Calculations on a substrate-free HfO2 film 6 cation layers thick, cut parallel to the (101) plane of the tetragonal P42/nmc crystal (indexed on a 3.6 × 3.6 × 5.2 Å cell, with 2 H2O taken up on each face, doped with 1 Ti for Hf per 45 Å² cell, dopants in the second cation layer at the face with the lower vacuum level before doping) with PBEsol on r²SCAN+rVV10 geometries (remark: the same calculation in r2SCAN+rVV10 missed its lab check; the doped film is only metastable) yield an E_seg (vs. middle of the film, negative = favorable) of -0.133 eV per Ti.